Calculated properties

| Compound | Symmetry | Case | Theory | E_surf [J m⁻²] |
|---|---|---|---|---|
| Hf10Ga7 | P-31m | (20-21) surface | r²SCAN | 1.88 |
| TmNb3MoS8 | P63/mmc | (0001) surface | r²SCAN | 0.85 |